First-principles data

crystal  system  method  remark  lowest principal value of the elastic dipole tensor for q = +1, E$_{F}$ = E$_{VBM}$ (positive = expansive) [eV]  middle eigenvalue of the elastic dipole tensor, charge state +1, E$_{F}$ at the valence band maximum (positive for lattice expansion) [eV]  largest elastic dipole eigenvalue at charge +1, Fermi energy at the valence-band maximum (positive if the lattice expands) [eV]
3C-SiC  chromium replacing silicon (Cr$_\text{Si}$), in its lowest form at each charge  DD-r2SCAN  not checked against measurements  1.0  1.0  2.6